{"compound": "WP2", "space_group": "C2/m", "system": "(100) surface, 7.4 Å film", "method": "GGA-PBEsol", "surface energy σ [J/m²]": 1.81}
{"compound": "Fe2Ru", "space_group": "Fmmm, No. 69", "system": "(001) facet, 12.4 Å thick film", "method": "GGA-PBE", "net spin moment [μ_B/atom]": 1.99}
{"compound": "Ga2AlP3", "space_group": "P3m1", "system": "(11-20) surface, 7.7 Å film", "method": "PET-OMat-S (machine-learned potential)", "surface energy σ [J/m²]": 0.79}
{"compound": "Ca3PCl3 perovskite", "system": "Se incorporated on the P sublattice (SeP), site fraction 1/4", "method": "GGA-PBEsol", "a-axis length [angstrom]": 5.624, "mean dopant–neighbour distance over the 6 closest atoms [angstrom]": 2.890, "volume change per atom [%]": -0.079}
{"compound": "AlCuNi", "space_group": "I4mm, No. 107", "method": "GGA-PBEsol", "softest optical mode frequency at q = 0 (negative if unstable) [cm-1]": 208.8}
{"compound": "MoWTa", "space_group": "Fmm2, No. 42", "system": "(010) facet, 4.6 Å thick film", "method": "GGA-PBE", "surface energy σ [J/m²]": 2.78}
{"compound": "CrB-type YbSi", "system": "neutral Yb monovacancy (VYb), in the ytterbium-rich limit, using a cell of 32 atoms", "method": "r²SCAN", "remark": "doubtful", "defect formation energy [eV]": 2.81}
{"compound": "ordered CdS0.5Se0.5", "space_group": "P3m1, No. 156", "system": "(11-20) facet, 8.4 Å thick film", "method": "GGA-PBEsol", "calculated lowest direct bandgap [eV]": 1.716}
{"compound": "ordered W0.5Mo0.5STe", "space_group": "Cm, No. 8", "method": "PBE+D3(BJ)", "formation energy per atom [eV atom⁻¹]": -0.54}
{"compound": "WGe2", "space_group": "I4/mmm", "system": "(110) surface, 11.7 Å film", "method": "LDA", "E_vac − EF [eV]": 4.64}
{"compound": "CrAl3O6", "space_group": "R3", "system": "Si substituting for Al (site 2 of 3), 1 in 12", "method": "GGA-PBE", "a-axis length [angstrom]": 4.877, "unit-cell parameter c [angstrom]": 13.23, "mean dopant–neighbour distance over the 6 closest atoms [angstrom]": 1.837, "volume change per atom [%]": 0.261}
{"compound": "InTlF6", "space_group": "R-3, No. 148", "method": "GGA-PBE", "calculated Eg [eV]": 2.63}
{"compound": "beta-Ge3N4", "system": "(0001) facet, 4.7 Å thick film", "method": "GGA-PBEsol", "remark": "doubtful: it includes the strain energy of another functional's geometry", "surface energy σ [J/m²]": 2.19}
{"compound": "Cs4SnGeICl11", "space_group": "Cm", "method": "r2SCAN+D3(BJ)-ATM", "formation energy per atom [eV atom⁻¹]": -1.74}
{"compound": "rock-salt ZnO", "space_group": "Fm-3m, No. 225", "system": "(001) facet, 10.8 Å thick film", "method": "PBE+D3(BJ)", "remark": "doubtful: it includes the strain energy of another functional's geometry", "surface energy σ [J/m²]": 1.00}
{"compound": "ordered InTe0.5Se0.5", "space_group": "R3m, No. 160", "system": "atomically thin sheet, 1 ML", "method": "PBE+D3(BJ)", "remark": "doubtful", "ionization energy [eV]": 5.30}
{"compound": "V2SbTeS", "space_group": "P21/m, No. 11", "system": "(010) facet, 11.6 Å thick film", "method": "GGA-PBEsol", "E_vac − EF [eV]": 4.57}
{"compound": "NaBiAsBr", "space_group": "R3m", "system": "neutral Bi vacancy, 28-atom cell, from the pure elements", "method": "r2SCAN+D3(BJ)", "defect formation energy [eV]": 3.04}
{"compound": "MoSeTe", "space_group": "Cm, No. 8", "system": "atomically thin sheet, number of layers: 2", "method": "HSE", "remark": "doubtful", "EA [eV]": 3.33}
{"compound": "GeSi2C2Sn", "space_group": "I-4m2", "system": "neutral C interstitial, 54-atom cell", "method": "GGA-PBEsol", "average DOS within approximately ±0.4 eV of the Fermi level [states/eV per atom]": 0.154}
{"compound": "cubic SrF2", "space_group": "Fm-3m, No. 225", "experiment": "formation enthalpy = -289 kcal/mol, or -4.177 eV/atom (298 K)", "method": "PW91", "formation energy per atom [eV atom⁻¹]": -4.18}
{"compound": "TiNbRu4Al2", "space_group": "R-3m", "system": "neutral Al vacancy, 32-atom cell, from the pure elements", "method": "r²SCAN", "remark": "doubtful: it includes the strain energy of another functional's geometry", "defect formation energy [eV]": 5.49}
{"compound": "MoSTe", "space_group": "R3m, No. 160", "system": "atomically thin sheet, 1 ML", "method": "PBE+D3(BJ)", "cleaving energy [J/m²]": 0.67}
{"compound": "ordered Hf0.25Zr0.25Ti0.5O2", "space_group": "I-4, No. 82", "system": "neutral Ti monovacancy (VTi) (site 2 of 2), 24-atom supercell, referenced to the pure elements", "method": "GGA-PBE", "defect formation energy [eV]": 14.72}
{"compound": "A-type Y2O3", "space_group": "P-3m1, No. 164", "system": "Al incorporated on the Y sublattice (AlY), site fraction 1/18", "method": "GGA-PBEsol", "remark": "doubtful: it includes the strain energy of another functional's geometry", "energy of substitution [eV]": 2.39}
{"compound": "WC-type WN", "system": "(11-20) facet, 7.1 Å thick film", "method": "GGA-PBE", "remark": "doubtful: it includes the strain energy of another functional's geometry", "surface energy σ [J/m²]": 1.76}
{"compound": "ordered W0.5Mo0.5Se1.5Te0.5", "space_group": "C2/m, No. 12", "system": "atomically thin sheet, number of layers: 2", "method": "vdW-DF2", "me* [m0]": 0.55}
{"compound": "In3SrNaP4", "space_group": "P-43m, No. 215", "system": "Cd incorporated on the Na sublattice (CdNa), site fraction 1/4", "method": "r²SCAN", "a-axis length [angstrom]": 6.322, "mean dopant–neighbour distance over the 4 closest atoms [angstrom]": 2.539, "volume change per atom [%]": 1.354}
{"compound": "ordered AlSb0.75As0.25", "space_group": "P-43m, No. 215", "method": "HSE", "calculated Eg [eV]": 1.36}
{"compound": "ordered W0.5Mo0.5Si2", "space_group": "C2/m, No. 12", "method": "SevenNet-0 (machine-learned potential)", "cell volume per atom [Å3/atom]": 13.7}
{"compound": "Sn6C5Ge", "space_group": "P3m1, No. 156", "system": "N incorporated on the C sublattice (NC) (site 5 of 5), site fraction 1/15", "method": "r²SCAN", "average DOS within approximately ±0.4 eV of the Fermi level [states/eV per atom]": 0.213}
{"compound": "Se", "space_group": "Pbam", "system": "(110) surface, 7.2 Å film", "experiment": "Se (P3121): mean surface energy = 0.291 J/m² (sessile drop)", "method": "GGA-PBEsol", "remark": "doubtful: differences from other cells or methods may come from unequal k-meshes, smearings or other settings", "surface energy σ [J/m²]": 0.14}